Simulation summary

According to HSE06 ΔSCF on r²SCAN+rVV10 geometries, a C atom (bonded to H, 2 C and Mg; C-C 1.42 Å, C-Mg 2.33 Å; one of 5 alike) of intact adsorbed MgCp2 on amorphous SiO2 after drying, with 1.4 free OH/nm² and exposed, strained Si centers (surface concentration Γ = 0.69 nm⁻²) (remark: not checked against measurements; one small patch, and a learned potential made the glass; the surface is metastable, as it has a lower form; partly dissociated, with a bond stretched by over 18%; at best metastable, as a reacted form is lower) has a C 1s binding energy shift relative to C bonded to H, 2 C and Mg in gas-phase MgCp2 of 0.34 eV.

At the PBEsol ΔSCF on r²SCAN+rVV10 geometries level, a C atom (bonded to 2 H, and to O and Hf of the surface) of intact adsorbed CH2 on (-111)-oriented monoclinic HfO2 after surface hydroxylation (2.3 × 10¹⁴ terminal and 2.3 × 10¹⁴ bridging OH groups/cm²) (surface concentration Γ = 0.76 nm⁻²) (remark: not checked against measurements; at best metastable, as a reacted form is lower; a bond of the surface opens) shows a XPS chemical shift of C 1s vs. C bonded to 4 H in CH4(g) of -1.49 eV.

At the RPBE ΔSCF on r²SCAN+rVV10 geometries level, a C atom (in C7H9; bonded to H and 2 C, and to Ir of the surface; C-C 1.49 to 1.50 Å, C-surface Ir 2.12 Å) of the adsorbed product of the step Ru(EtCp)2 → Ru(EtCp)* + EtCp* on bare Ir(111) (coverage 0.98 per nm²) (remark: not checked against measurements; the product may have lower forms) shows a core-level C 1s binding-energy shift (relative to C bonded to H, 2 C and Ru in gaseous Ru(EtCp)2, the lower in binding energy of 2 such, after adding the adsorbate-free surface's work function) of -0.42 eV.

At the PBEsol ΔSCF on r²SCAN+rVV10 geometries level, a C atom (bonded to H and 2 C; 3.2 Å above the adsorbate-free surface's top heavy atom) of intact adsorbed pyridine on hydroxylated (1-102) surface of α-Al2O3 with OH coverages of 4.1 nm⁻² (terminal) and 4.1 nm⁻² (bridging) (surface concentration Γ = 0.82 nm⁻²) (remark: not checked against measurements) shows a core-level C 1s binding-energy shift (relative to C bonded to H and 2 C in gaseous pyridine, 1.39 and 1.39 Å from its heavy neighbours) of -0.51 eV.

According to HSE06 ΔSCF on r²SCAN+rVV10 geometries, a C atom (bonded to 3 H and N; one of 4 alike) of intact adsorbed SiMe2(NMe2)2 on bare β-Si3N4(0001) (coverage 0.67 per nm²) (remark: not checked against measurements; the surface is metastable, as it has a lower form; at best metastable, as a reacted form is lower) has a C 1s CLS (ref.: C bonded to 3 H and 1 N in BDMADMS gas) of 0.20 eV.

According to PBEsol ΔSCF on r²SCAN+rVV10 geometries, a C atom (in CH3; bonded to 3 H, and to Ti of the surface) of the adsorbed product of the step InMe3 → InMe2* + Me* on bare TiN (100) substrate (surface concentration Γ = 0.86 nm⁻²) (remark: not checked against measurements; the product may have lower forms) has a chemical shift ΔE_b of the C 1s core level, vacuum-referenced by adding the adsorbate-free surface's work function, relative to C bound to 3 H and In in an isolated In(CH3)3 molecule of -3.64 eV.

According to HSE06 ΔSCF, a C atom (bonded to 1 C at 1.51 Å and 3 Si at 1.94 to 1.98 Å; bonded to the added C; 1.1 Å into the 4H-SiC from the interface) at interstitial C (charge +1; spin moment 1 μB; 0.9 Å into the 4H-SiC from the interface) in a stack of SiO2 on 4H-SiC(1-100) (remark: atoms' shifts narrowly missed their lab check; one small model of the interface; the mean of any spin-split line; includes a wider rearrangement of the stack; atoms move off their sites) has a ΔBE(C 1s) vs. the interior average of defect-free 4H-SiC of 1.70 eV.

According to r²SCAN ΔSCF on r²SCAN+rVV10 geometries, a C atom (in C6H18N3Ti; bonded to 3 H and N; one of 6 alike) of the adsorbed product of the step Ti(NMe2)4 → Ti(NMe2)3* + NMe2* on bare Cu(111) (coverage 1.14 per nm²) (remark: not checked against measurements; the product may have lower forms) has a core-level C 1s binding-energy shift (relative to C bonded to 3 H and N in gaseous Ti(NMe2)4, a mean over 8 such atoms, after adding the adsorbate-free surface's work function) of -0.44 eV, an initial-state part of the C 1s shift (relative to C bonded to 3 H and N in gaseous Ti(NMe2)4, a mean over 8 such atoms, after adding the adsorbate-free surface's work function) of 1.56 eV and a final-state (screening) part of the C 1s shift (relative to C bonded to 3 H and N in gaseous Ti(NMe2)4, a mean over 8 such atoms, after adding the adsorbate-free surface's work function) of -2.00 eV.